DFT results

compound  symmetry  system  method  remark  result
4H-SiC  P63mc  Be(Si) center, 4H, hex. Si site, net charge -2, 1E+20 defects/cc, excl. free-carrier scattering, orientation avg.  PBEsol (partly with r2SCAN force constants) + T-matrix and Boltzmann transport  the same calculation in r2SCAN missed its lab check on dopants that give free carriers; the defect's scattering is probably a little low; the change in the bonds probably reaches beyond the atoms calculated  LTC at room temperature with a 20 nm boundary MFP 27.6 W/(m K); LTC at room temperature with a 100 nm boundary MFP 71.3 W/(m K); LTC at room temperature with a 1000 nm boundary MFP 170 W/(m K)
wurtzite ZnO  P63mc  Sc(Zn) center, q = +1, without phonon-carrier scattering, orientational average  HSE06 (partly with r2SCAN force constants) + T-matrix and Boltzmann transport  the same calculation in r2SCAN missed its lab check on dopants that give free carriers; the defect's scattering is probably a little low  κ_L at room temperature with 1 × 10¹⁷ defects/cm³ 54.1 W/(m K); 300 K lattice thermal conductivity at a defect density of 1E18 cm-3 54.1 W/(m K); κ_L at room temperature with 1 × 10¹⁹ defects/cm³ 53.3 W/(m K); lattice contribution to the thermal conductivity at room temperature with 1 × 10²⁰ defects per cm³ 47.4 W/(m K); κ_lat(300 K) at a defect concentration of 1×10²¹ cm⁻³ 28.9 W/(m K)
cubic BAs  F-43m  Ni(i) center, uncharged  PBEsol (partly with r2SCAN force constants) + T-matrix and Boltzmann transport  the same calculation in r2SCAN missed its lab check  κ_L at room temperature with 1 × 10¹⁷ defects/cm³ 1250 W/(m K); 300 K lattice thermal conductivity at a defect density of 1E18 cm-3 1160 W/(m K); κ_L at room temperature with 1 × 10¹⁹ defects/cm³ 738 W/(m K); lattice contribution to the thermal conductivity at room temperature with 1 × 10²⁰ defects per cm³ 208 W/(m K); κ_lat(300 K) at a defect concentration of 1×10²¹ cm⁻³ 50.8 W/(m K)
bixbyite In2O3  Ia-3  Na on In's site, C2-symmetric In site, neutral  r2SCAN + T-matrix and Boltzmann transport  this method missed its lab check  κ_L at room temperature with 1 × 10¹⁷ defects/cm³ 13.4 W/(m K); 300 K lattice thermal conductivity at a defect density of 1E18 cm-3 13.4 W/(m K); κ_L at room temperature with 1 × 10¹⁹ defects/cm³ 13.0 W/(m K); lattice contribution to the thermal conductivity at room temperature with 1 × 10²⁰ defects per cm³ 10.6 W/(m K); κ_lat(300 K) at a defect concentration of 1×10²¹ cm⁻³ 5.78 W/(m K)
ZnInGaO4  R3m  Sc on Zn's site, ordered model, charge +1, no free-carrier scattering, 1e20 defects/cm³, averaged over directions  r2SCAN + T-matrix and Boltzmann transport  this method missed its lab check on dopants that give free carriers; the defect's scattering is probably a little low; the real, disordered material conducts heat much less well  lattice thermal conductivity at room temperature with defect scattering from force-constant changes only 23.9 W/(m K)
α-Al2O3  R-3c  Hf(Al) center, +1 charge state, 1 × 10²⁰ defects per cm³, excluding scattering by free carriers, isotropic average  r2SCAN + T-matrix and Boltzmann transport  this method missed its lab check on dopants that give free carriers; the defect's scattering is probably a little low; may not be converged in the phonon mesh  LTC at room temperature with a 20 nm boundary MFP 11.0 W/(m K); LTC at room temperature with a 100 nm boundary MFP 16.4 W/(m K); LTC at room temperature with a 1000 nm boundary MFP 22.2 W/(m K)
monoclinic HfO2  P21/c  W on Hf's site, charge +2, no free-carrier scattering, 1e20 defects/cm³, axes a < b < c  r2SCAN + T-matrix and Boltzmann transport  this method missed its lab check on dopants that give free carriers; the defect's scattering is probably a little low; the change in the bonds probably reaches beyond the atoms calculated; the host's anharmonic force constants fit less well than usual  κ_L along a at room temperature 12.2 W/(m K); κ_L along b at room temperature 13.5 W/(m K); phonon thermal conductivity normal to the (001) plane at room temperature 10.4 W/(m K)
diamond cubic Si  Fd-3m  vanadium substitutional, charge state -1, 2 unpaired electrons, free-carrier scattering neglected  r2SCAN + T-matrix and Boltzmann transport  this method missed its lab check on dopants that give free carriers; leaves out scattering by the defect's spin or reorientation  κ_L at room temperature with 1 × 10¹⁷ defects/cm³ 164 W/(m K); 300 K lattice thermal conductivity at a defect density of 1E18 cm-3 161 W/(m K); κ_L at room temperature with 1 × 10¹⁹ defects/cm³ 139 W/(m K); lattice contribution to the thermal conductivity at room temperature with 1 × 10²⁰ defects per cm³ 85.2 W/(m K); κ_lat(300 K) at a defect concentration of 1×10²¹ cm⁻³ 33.6 W/(m K)
rocksalt MgO  -  Zn(i) center, 1×10²⁰ cm⁻³ of defects in the +2 charge state, neglecting phonon-carrier scattering  r2SCAN + T-matrix and Boltzmann transport  this method missed its lab check on dopants that give free carriers; the defect's scattering is probably a little low  LTC at room temperature with a 20 nm boundary MFP 13.9 W/(m K); LTC at room temperature with a 100 nm boundary MFP 20.0 W/(m K); LTC at room temperature with a 1000 nm boundary MFP 25.0 W/(m K)
zinc-blende BP  F-43m  interstitial F, charge +1, no free-carrier scattering, 1e20 defects/cm³  r2SCAN + T-matrix and Boltzmann transport  this method missed its lab check on dopants that give free carriers; rough, as an atom is too loosely held to be harmonic; its structure depends on the supercell's size  LTC at room temperature with a 20 nm boundary MFP 28.9 W/(m K); LTC at room temperature with a 100 nm boundary MFP 70.4 W/(m K); LTC at room temperature with a 1000 nm boundary MFP 138 W/(m K)
diamond-cubic Ge  Fd-3m  Rh on Ge's site, charge -1, no free-carrier scattering, 1e20 defects/cm³  HSE06 (partly with r2SCAN force constants) + T-matrix and Boltzmann transport  the same calculation in r2SCAN missed its lab check on dopants that give free carriers; rough, as its electronic state depends on the k-points; rough, as an atom is too loosely held to be harmonic; the force constants are rough  κ_L (300 K, defect mass perturbation only) 62.4 W/(m K); lattice thermal conductivity at room temperature with defect scattering from force-constant changes only 21.9 W/(m K)
zincblende GaAs  F-43m  P(Ga) center, charge state 0, 1×10²⁰ defects per cm³  PBEsol (partly with r2SCAN force constants) + T-matrix and Boltzmann transport  the same calculation in r2SCAN missed its lab check; from a small supercell, whose images affect the defect strongly; the force constants are rough  κ_L (300 K, defect mass perturbation only) 32.9 W/(m K); lattice thermal conductivity at room temperature with defect scattering from force-constant changes only 15.5 W/(m K)